DFT results

| formula | method | thermal expansion along c at 300 K by a learned potential [10⁻⁶/K] | observed |
|---|---|---|---|
| hexagonal vanadium disilicide | a learned potential, quasi-harmonic to first order, on a structure that the potential relaxed and DFT didn't | 7.1 | linear thermal expansion coefficient = 11.2 10⁻⁶/K (298 K) |